Formula; Space group; Theory; Volume [Å³ per atom]
Ga2VZr2; P4/mbm; DFT (r2SCAN); 18
GaAuNbTi; Pmmm; DFT (r2SCAN); 16
Hf4Cu3SrO12; Im-3; r2SCAN+U; 12
Yb2CoS2O14Te2; P-1; r2SCAN+U; 14
Al2Li2SeS3; C2; DFT (r2SCAN); 21
PdMn2Hf3; P4/mmm; DFT (r2SCAN); 16
W3ScCs2O12; R-3m; DFT (r2SCAN); 16
C4H12FNO4Os; Aem2; r2SCAN+rVV10; 9